Calculated properties

OsSbAs in P2/m by DFT (r2SCAN) -> D_calc 11.05 g/cm³, energy above the lowest-energy combination of other phases 48 meV/atom, cohesive energy 4.64 eV per atom
ZrCo2Sb in #225 by DFT (r2SCAN) -> D_calc 8.86 g/cm³, energy above the lowest-energy combination of other phases 296 meV/atom, cohesive energy 4.70 eV per atom, density of states at the Fermi level 0.33 per eV per atom
MnCa4Se5 in #166 by r2SCAN+rVV10 -> D_calc 4.13 g/cm³, energy above the lowest-energy combination of other phases 27 meV/atom, cohesive energy 4.61 eV per atom
PdMnF4 in #119 by r2SCAN+U -> D_calc 4.41 g/cm³, energy above the lowest-energy combination of other phases 83 meV/atom
AgLiF4 in #15 by DFT (r2SCAN) -> D_calc 4.42 g/cm³, energy above the lowest-energy combination of other phases -49 meV/atom, cohesive energy 3.22 eV per atom
Pb3IrLa5 in #193 by DFT-PBE -> D_calc 8.43 g/cm³, energy above the lowest-energy combination of other phases -22 meV/atom, cohesive energy 4.81 eV per atom, density of states at the Fermi level 0.40 per eV per atom
In7Ni14Co in #38 by DFT (r2SCAN) -> D_calc 9.16 g/cm³, energy above the lowest-energy combination of other phases 69 meV/atom, cohesive energy 4.01 eV per atom, density of states at the Fermi level 0.54 per eV per atom
FeCoSi in Pnma by DFT-PBE -> D_calc 7.20 g/cm³, energy above the lowest-energy combination of other phases 71 meV/atom, cohesive energy 5.20 eV per atom, density of states at the Fermi level 1.04 per eV per atom
PdMnAs in #62 by DFT (r2SCAN) -> D_calc 8.16 g/cm³, energy above the lowest-energy combination of other phases 30 meV/atom, cohesive energy 3.83 eV per atom, density of states at the Fermi level 0.26 per eV per atom
CdLa3 in #221, non-spin-polarized by DFT (r2SCAN) -> D_calc 6.75 g/cm³, cohesive energy 3.37 eV per atom, density of states at the Fermi level 1.172 per eV per atom
OsMn2 in #62 by DFT (r2SCAN) -> D_calc 12.20 g/cm³, cohesive energy 4.92 eV per atom, density of states at the Fermi level 0.699 per eV per atom
YbAs in Fm-3m by DFT (r2SCAN) -> D_calc 8.54 g/cm³, energy above the lowest-energy combination of other phases 5 meV/atom, cohesive energy 3.85 eV per atom, density of states at the Fermi level 2.26 per eV per atom [experiment: density 8520 kg/m³, or 8.52 g/cm³ (NaCl structure, single crystal, X-ray lattice constants)]